Calculated properties

Within rev-vdW-DF2, tetragonal ScTlCs2Cl6 [P4/mmm, tetragonal] is found to have a DOS near EF (about ±0.2 eV) of 0.182 states/eV per atom. Within HSE06, cubic NbN (on the lattice of HfN) (remark: doubtful) is found to have a DOS near EF (about ±0.2 eV) of 0.445 states/eV per atom. Within LDA, rhombohedral NbBaP2 [R-3m, rhombohedral] is found to have a DOS near EF (about ±0.2 eV) of 0.659 states/eV per atom and an avg. Fermi velocity vF of 3.500 10⁵ m/s. cubic PtRhV4 [F-43m, cubic] (+3.6% biaxial strain in the (001) plane, other dimensions held) was studied in r2SCAN, where its DOS near EF (about ±0.2 eV) equals 0.870 states/eV per atom, its E_strained − E_unstrained equals 47.00 meV/atom and its mean in-plane stress (negative in compression) equals 14.50 GPa. Within PBEsol, cubic La3MgO [Pm-3m, cubic] (+2% uniaxial strain along [001]) is found to have a DOS near EF (about ±0.2 eV) of 0.780 states/eV per atom, an E_strained − E_unstrained of 2.612 meV/atom and a uniaxial stress (+ tensile, − compressive) of 1.661 GPa. trigonal Nb5ZrC4 [P3m1, trigonal] was studied in MS1, where its DOS near EF (about ±0.2 eV) equals 0.573 states/eV per atom. tetragonal Ni4Pt4RuFe [P4mm, tetragonal] (+0.75% biaxial strain in the (110) plane) was studied in HSE06, where its DOS near EF (about ±0.2 eV) equals 0.408 states/eV per atom, its DOS spin polarization near EF equals -7.17 % and its largest local spin magnetic moment μ_spin equals 3.424 μB. tetragonal Al2CuCo [I4/mmm, tetragonal] was studied in revTPSS, where its DOS near EF (about ±0.2 eV) equals 0.487 states/eV per atom. Within WC, orthorhombic Cu2SrO3 [Cmmm, orthorhombic] is found to have a DOS near EF (about ±0.2 eV) of 0.314 states/eV per atom. Within HSE06, orthorhombic Hf3BN2 [Immm, orthorhombic] is found to have a DOS near EF (about ±0.2 eV) of 0.173 states/eV per atom. Within LDA, tetragonal ZrCo2Si2 [I4/mmm, tetragonal] is found to have a DOS near EF (about ±0.2 eV) of 0.513 states/eV per atom. Within LDA (VWN), cubic CoTi [Pm-3m, cubic] (+1% biaxial strain in the (110) plane) is found to have a DOS near EF (about ±0.2 eV) of 1.363 states/eV per atom, an avg. Fermi velocity vF of 3.245 10⁵ m/s and a largest local spin magnetic moment μ_spin of 0.000 μB. Within mTASK, orthorhombic Pt2CuPbO6 [Cmmm, orthorhombic] is found to have a DOS near EF (about ±0.2 eV) of 0.341 states/eV per atom, a DOS spin polarization near EF of -43.87 % and a largest local spin magnetic moment μ_spin of 0.428 μB. orthorhombic IrBa [Pnma, orthorhombic] was studied in PBEsol, where its DOS near EF (about ±0.2 eV) equals 0.451 states/eV per atom and its total energy with respect to the R-3m structure equals 43.17 meV/atom. Within HISS+SOC, orthorhombic Sn2AlZnBa3 [Imm2, orthorhombic] is found to have a DOS near EF (about ±0.2 eV) of 0.415 states/eV per atom. monoclinic Hg4SSe3 [C2/m, monoclinic] (on the lattice of Pb4SSe3) was studied in r2SCAN, where its DOS near EF (about ±0.2 eV) equals 0.307 states/eV per atom. NbMoCr2C2 [Pm] was studied in PBEsol, where its DOS near EF (about ±0.2 eV) equals 0.764 states/eV per atom, its G_VRH equals 143.5 GPa, its Hill Young's modulus EH equals 368.2 GPa, its Poisson's ratio (Hill) equals 0.283, its vL (polycrystal) equals 7.806 km s⁻¹ and its transverse elastic wave velocity in the polycrystal equals 4.296 km s⁻¹. Within WC, tetragonal MoCrO6 [P4/mmm, tetragonal] is found to have a DOS near EF (about ±0.2 eV) of 0.481 states/eV per atom. TiNi2Al [Fm-3m] (-1.6% biaxial strain in the (001) plane) was studied in LAK, where its DOS near EF (about ±0.2 eV) equals 0.822 states/eV per atom, its avg. Fermi velocity vF equals 2.954 10⁵ m/s, its E_strained − E_unstrained equals 2.644 meV/atom and its mean in-plane stress (negative in compression) equals -2.961 GPa. Within PBEsol, tetragonal Al3Co3Ti2 [P4mm, tetragonal] is found to have a DOS near EF (about ±0.2 eV) of 0.596 states/eV per atom. Within revTPSS, hexagonal BiIn2Ni6Sb [P-6m2, hexagonal] is found to have a DOS near EF (about ±0.2 eV) of 0.603 states/eV per atom. Within r2SCAN, La3PtGa5 [P-62m] is found to have a DOS near EF (about ±0.2 eV) of 0.397 states/eV per atom. Within rev-vdW-DF2, tetragonal FeMnSe2 [P-4m2, tetragonal] (+3% uniaxial strain along [001]) is found to have a DOS near EF (about ±0.2 eV) of 0.833 states/eV per atom, an avg. Fermi velocity vF of 2.439 10⁵ m/s, a DOS spin polarization near EF of 8.82 %, a largest local spin magnetic moment μ_spin of 1.769 μB, an E_strained − E_unstrained of 1.689 meV/atom and a uniaxial stress (+ tensile, − compressive) of 1.040 GPa. Within PBEsol, CaAg2GeS4 [I-42m] is found to have a DOS near EF (about ±0.2 eV) of 0.015 states/eV per atom.